WMoO6 (P4/nmm), P4/nmm order with 33% unlike pairs by DFT-PBE (remark: doubtful: it includes the strain energy of another functional's geometry) -> ΔE relative to the P4/nmm ordered structure (100% unlike pairs) -0.958 meV per atom